Computed values

Ru₉Be₃O₄ [P3m1] / r2SCAN / density 9.69 g cm⁻³ / E_compound − E_competing phases 75 meV/atom / energy of cohesion 6.12 eV per atom / electronic density of states at the Fermi level N(EF) 0.45 per eV per atom
TaNi4CuZn3Ga [R3m] / r2SCAN / density 9.99 g cm⁻³ / energy of cohesion 4.02 eV per atom / electronic density of states at the Fermi level N(EF) 0.505 per eV per atom
KCoPO₄·H₂O [Pc] / r2SCAN+U / density 3.18 g cm⁻³ / E_compound − E_competing phases 1 meV/atom
PdPS [Pbcn] / r2SCAN+rVV10 / density 5.18 g cm⁻³ / E_compound − E_competing phases -60 meV/atom / energy of cohesion 4.20 eV per atom [measured: density 5.23 g/cm³ (single crystal, from lattice constants, X-ray diffraction)]
YTi₄N₅ [R3̄m] / r2SCAN / density 5.64 g cm⁻³ / E_compound − E_competing phases 81 meV/atom / energy of cohesion 6.55 eV per atom / electronic density of states at the Fermi level N(EF) 0.38 per eV per atom
chalcopyrite ZnSiN₂ / r2SCAN / density 4.93 g cm⁻³ / E_compound − E_competing phases 7 meV/atom / energy of cohesion 4.89 eV per atom
Co2Pd5TlAs2 [I4/mmm] / r2SCAN / density 10.79 g cm⁻³ / E_compound − E_competing phases 74 meV/atom / energy of cohesion 4.01 eV per atom / electronic density of states at the Fermi level N(EF) 0.41 per eV per atom
Y5VB6C3 [P3m1] / r2SCAN / density 5.22 g cm⁻³ / E_compound − E_competing phases 195 meV/atom / energy of cohesion 6.14 eV per atom / electronic density of states at the Fermi level N(EF) 0.33 per eV per atom
SiO(NO₃)₂ [Fmmm] / r2SCAN+rVV10 / density 1.90 g cm⁻³ / E_compound − E_competing phases 205 meV/atom / energy of cohesion 4.29 eV per atom
Y3CuAs2O2 [R3m] / r2SCAN+rVV10 / density 5.81 g cm⁻³ / E_compound − E_competing phases 108 meV/atom / energy of cohesion 5.92 eV per atom
cubic Rb₂Te / r2SCAN+rVV10 / density 3.26 g cm⁻³ / E_compound − E_competing phases 8 meV/atom / energy of cohesion 2.58 eV per atom [measured: Rb2Te (phase not stated): density 3.62 g/cm³ (pycnometric)]
Cd3Co3Fe2O12 [Ia-3d] / r2SCAN+U / density 5.89 g cm⁻³ / E_compound − E_competing phases 98 meV/atom
WGa₉ [P4/mmm] / r2SCAN / density 6.75 g cm⁻³ / E_compound − E_competing phases 219 meV/atom / energy of cohesion 3.18 eV per atom / electronic density of states at the Fermi level N(EF) 0.47 per eV per atom
SnNb₂Se₄ [R3̄m], without spin polarization / r2SCAN+rVV10 / density 6.48 g cm⁻³ / energy of cohesion 4.85 eV per atom / electronic density of states at the Fermi level N(EF) 0.633 per eV per atom
Ca₂CoFe₂N₃ [Pccn] / r2SCAN / density 4.26 g cm⁻³ / E_compound − E_competing phases 96 meV/atom / energy of cohesion 4.64 eV per atom
CaNi5N4 [Pmm2] / r2SCAN / density 4.27 g cm⁻³ / E_compound − E_competing phases 159 meV/atom / energy of cohesion 4.52 eV per atom / electronic density of states at the Fermi level N(EF) 0.59 per eV per atom
SrFeP2O7 [P21/c] / r2SCAN+U / density 3.73 g cm⁻³ / E_compound − E_competing phases -6 meV/atom
BiSc₂O₅ [P2₁/c] / r2SCAN+rVV10 / density 6.27 g cm⁻³ / E_compound − E_competing phases 26 meV/atom / energy of cohesion 6.01 eV per atom
MnInGaAlO6 [P1] / r2SCAN / density 5.32 g cm⁻³ / E_compound − E_competing phases 61 meV/atom / energy of cohesion 5.18 eV per atom
RhMo2Te4 [P-1] / r2SCAN+rVV10 / density 7.07 g cm⁻³ / E_compound − E_competing phases 73 meV/atom / energy of cohesion 4.26 eV per atom / electronic density of states at the Fermi level N(EF) 0.30 per eV per atom
Fe₂OsO₆ [Pbcn] / r2SCAN+U / density 7.05 g cm⁻³ / E_compound − E_competing phases 10 meV/atom / electronic density of states at the Fermi level N(EF) 0.19 per eV per atom
BaCl₂ [P4₂/mnm] / r2SCAN+rVV10 / density 2.95 g cm⁻³ / E_compound − E_competing phases 157 meV/atom / energy of cohesion 4.49 eV per atom [measured: BaCl2 (Pnma): density 3.9 g/cm³ (given as relative density), cohesive energy 312.1 kcal/mol (298 K)]
TiFe₄ZnSi₂ [P4/mmm] / r2SCAN / density 7.18 g cm⁻³ / E_compound − E_competing phases 146 meV/atom / energy of cohesion 4.48 eV per atom / electronic density of states at the Fermi level N(EF) 0.44 per eV per atom
PdPtZn2 [P4/mmm] / r2SCAN / density 12.79 g cm⁻³ / E_compound − E_competing phases 7 meV/atom / energy of cohesion 3.80 eV per atom / electronic density of states at the Fermi level N(EF) 0.21 per eV per atom